Computed values

Task: estimate the TASK result for the Sb_{Zn} defect (next to 2 S and 2 Se) in Zn3Cd2S2Se3 (space group Imm2, #44) (1/9 substitution).
Answer: total spin moment ms of the cell 1 μ_B and largest atomic spin magnetic moment 0.292 μ_B

Q: What does r²SCAN+SOC give for the Rh_{Ir} defect in A15 IrMo3 (1/8 substitution)?
A: The DOS near EF (about ±0.4 eV) is 1.047 states/eV per atom.

Q: What does HSE06 hybrid DFT give for the (010) surface of TaPt5 (space group Cmmm) (17.7 Å film)?
A: The work function is 4.9 eV.

Q: What does GGA-PBEsol give for a (010)-oriented surface of double perovskite RhLa2MgO6 (d_slab = 8.4 Å)?
A: The surface formation energy is 1.4 J/m².

Q: What does r2SCAN meta-GGA give for a (11-20)-oriented surface of Ni4Pt3 (space group R-3m, #166) (d_slab = 5.3 Å)?
A: The total magnetic moment per atom is 0.6 μB/atom.

Task: estimate the r2SCAN meta-GGA result for a (100)-oriented surface of Zn2Rh2Ba (space group I4/mmm, #139) (d_slab = 9.0 Å).
Answer: DOS near EF (about ±0.2 eV) 0.579 states/eV per atom

Task: estimate the LDA+U result for a (11-20)-oriented surface of ilmenite nickel titanium trioxide (d_slab = 5.0 Å) (remark: not the ground state; doubtful: it includes the strain energy of another functional's geometry).
Answer: surface formation energy 1.9 J/m²

Q: What does MS0 give for Rh4Ni (space group Immm) (remark: doubtful: it includes the strain energy of another functional's geometry)?
A: The E_form is 0.0 eV atom⁻¹.

Q: What does r2SCAN meta-GGA give for Ni6Ti7 (space group R-3m, #166)?
A: The E_form is -0.4 eV atom⁻¹.

Q: What does DFT-LDA give for a sheet of GeSeTe (space group Pmm2) (2 layers) (remark: doubtful)?
A: The work function is 4.5 eV.

Task: estimate the r2SCAN meta-GGA result for the Si_{Ga} defect (site 2 of 6) in Ga6PSb5 (space group Pm, #6) (1/12 substitution).
Answer: a-axis lattice constant 7.324 angstrom, lattice parameter b 4.321 angstrom, c-axis length 10.32 angstrom, avg. dopant–NN distance (4 neighbors) 2.545 angstrom and volumetric strain based on volume per atom -0.219 %

Q: What does AM05 give for the Pt_{Ag} defect in AgGeTaO5 (space group C2/c, #15) (1/4 substitution)?
A: The total spin moment ms of the cell is 1 μ_B and the largest atomic spin magnetic moment is 0.714 μ_B.

Task: estimate the HISS result for the (110) surface of Hf2NiC (space group Cmcm) (16.4 Å film).
Answer: calculated energy band gap 0.0 eV

Q: What does HSE06 hybrid DFT give for Hg4Mg2S2TeSe3 (space group P1, #1)?
A: The Debye temperature ΘD from the average sound velocity is 179.6 K.

Task: estimate the HSE06 hybrid DFT result for a (100)-oriented surface of RhEuSi3 (space group I4mm, #107) (d_slab = 4.2 Å).
Answer: work function 4.4 eV

Task: estimate the BEEF-vdW result for the (110) surface of Zr3In2Al (space group P4/mmm) (6.5 Å film) (remark: doubtful: it includes the strain energy of another functional's geometry).
Answer: surface formation energy 1.4 J/m²

Task: estimate the GGA-PBEsol result for Cd substituting for Ga (site 3 of 3) in InGa5Sb6 (space group P-4m2) (1 in 10).
Answer: substitution energy 0.6 eV

Q: What does HSE06 hybrid DFT give for a (110)-oriented surface of RuTiO3 (space group P2_1/m, #11) (d_slab = 10.8 Å)?
A: The conduction band minimum below the vacuum level is 3.6 eV.

Task: estimate the PET-MAD-S 1.6 (machine-learned potential) result for MoAgLiO4 (space group I-4, #82) (remark: without LO-TO splitting).
Answer: highest-frequency Γ mode without LO–TO splitting 876 cm-1

Task: estimate the optB88-vdW result for a (11-20)-oriented surface of PtMg2Sr (space group R3m, #160) (d_slab = 6.9 Å).
Answer: DOS near EF (about ±0.2 eV) 0.489 states/eV per atom

Task: estimate the GGA-PBEsol result for a (001)-oriented surface of molybdenum (space group Pm-3n, #223) (d_slab = 8.1 Å).
Answer: surface formation energy 3.1 J/m²
Experiment gives Mo (Im-3m) a mean surface energy of 1.96 J/m² (at melting point).

Q: What does HSE06 hybrid DFT give for the Ti_{Zr} defect (8-fold site) in MnZr5Sb3 (space group P6_3/mcm, #193) (1/20 substitution) (remark: doubtful)?
A: The substitution energy is 0.5 eV.

Q: What does r2SCAN meta-GGA give for a (10-10)-oriented surface of InRuZr6 (space group R-3, #148) (d_slab = 11.7 Å)?
A: The mean distance to the closest neighbouring atom is 2.746 angstrom, the z_max − z_min of the slab's atomic positions is 10.48 angstrom and the shortest interatomic distance d_min is 2.515 angstrom.

Task: estimate the GGA-PBEsol result for Ti substituting for Sc in a sheet of ScOBr (1 in 8).
Answer: substitution energy 2.3 eV